polar Pca2₁ Hf0.5Zr0.5O2 containing Mg on 3.12% of cation sites together with compensating O-site vacancies on 1.56% of O sites, (111) thin film under -2% biaxial strain, one quasirandom Zr16Hf15MgO63 supercell by r²SCAN+rVV10 → average effective coordination number of Mg 5.5, average bond distance of Mg to its bonded neighbors 2.081 Å, average effective coordination number of Hf 6.7, average bond distance of Hf to its bonded neighbors 2.115 Å, average effective coordination number of Zr 6.7, average bond distance of Zr to its bonded neighbors 2.130 Å